Calculated properties

GaAgSc in P-6m2 was studied in r2SCAN, where its formation energy per atom equals -0.47 eV atom⁻¹.

FeCo2CuN in P4/mmm was studied in r2SCAN, where its formation energy per atom equals 0.02 eV atom⁻¹.

Within r2SCAN, Ni2CoTi in I4/mmm is found to have a formation energy per atom of -0.32 eV atom⁻¹.

Within r2SCAN, Al4Ni15As in P4/mmm is found to have a formation energy per atom of -0.37 eV atom⁻¹.

NaLi3Pa2Te6 in C2/m was studied in r2SCAN+rVV10, where its formation energy per atom equals -1.08 eV atom⁻¹.

n-decane (C10H22) was studied in r2SCAN+rVV10, where its formation energy per atom equals -0.19 eV atom⁻¹.

Within r2SCAN, PdIrNi2Si2 in P4mm is found to have a formation energy per atom of -0.60 eV atom⁻¹.

Within r2SCAN, In4Pd3RhSr2 in P-4m2 is found to have a formation energy per atom of -0.64 eV atom⁻¹.

Within r2SCAN+rVV10, Ba3BPS7 in Pnma is found to have a formation energy per atom of -1.60 eV atom⁻¹.

Within r2SCAN, Pd14MgSc in P4/mmm is found to have a formation energy per atom of -0.35 eV atom⁻¹.

ScPt2Sn2 in P21/m was studied in r2SCAN, where its formation energy per atom equals -0.85 eV atom⁻¹.

Zr5Co2Cu in I4/mcm was studied in r2SCAN, where its formation energy per atom equals -0.13 eV atom⁻¹.

Within r2SCAN, Nd3IrO7 in Pm is found to have a formation energy per atom of -2.80 eV atom⁻¹.

TiMnCuS4 in Imma was studied in r2SCAN, where its formation energy per atom equals -1.08 eV atom⁻¹.

As2O3 in P42/n was studied in r2SCAN+rVV10, where its formation energy per atom equals -1.26 eV atom⁻¹. Measurements on As2O3 (monoclinic (claudetite), P21/c) find a formation enthalpy of -654.8 kJ/mol, or -1.357 eV/atom (298 K).

cubic double perovskite MoMgSr2O6 was studied in r2SCAN, where its formation energy per atom equals -2.89 eV atom⁻¹.

VScKCl6 in P-31c was studied in r2SCAN+U+rVV10, where its formation energy per atom equals -2.13 eV atom⁻¹.

UTlNa2Cl6 in R3 was studied in r2SCAN+U, where its formation energy per atom equals -1.96 eV atom⁻¹.

Within r2SCAN, Sr2Pt3GaAl4 in P-4m2 is found to have a formation energy per atom of -0.90 eV atom⁻¹.

SnAu3Sr3 in C2/m was studied in r2SCAN, where its formation energy per atom equals -0.76 eV atom⁻¹.

Within r2SCAN+rVV10, NpTmTl2Se4 in P2/m is found to have a formation energy per atom of -1.48 eV atom⁻¹.

Within r2SCAN+rVV10, C7H6ClNO in P21/c is found to have a formation energy per atom of -0.07 eV atom⁻¹.

MoZr5 in C2/m was studied in r2SCAN, where its formation energy per atom equals 0.03 eV atom⁻¹.

Within r2SCAN, NaMgAl(SO4)3 in R3c is found to have a formation energy per atom of -2.04 eV atom⁻¹.

Within r2SCAN+rVV10, C22H24Cl4Cu2N6S2 in P-1 is found to have a formation energy per atom of -0.10 eV atom⁻¹.

Within r2SCAN+rVV10, KRbTe5 in Cm is found to have a formation energy per atom of -0.63 eV atom⁻¹.

ScMgIr2Ga2 in P-3m1 was studied in r2SCAN, where its formation energy per atom equals -0.68 eV atom⁻¹.

Within r2SCAN, Ag2PdBa3 in Pnma is found to have a formation energy per atom of -0.36 eV atom⁻¹.

Within r2SCAN, TiZr3Pb4O12 in Pm is found to have a formation energy per atom of -2.66 eV atom⁻¹.

Within r2SCAN, CuPt2Sc in I4/mmm is found to have a formation energy per atom of -0.92 eV atom⁻¹.

Within r2SCAN, AuSr3LiO6 in R-3c is found to have a formation energy per atom of -2.10 eV atom⁻¹.

Within r2SCAN, Zr2ON2 in Pnma is found to have a formation energy per atom of -2.31 eV atom⁻¹.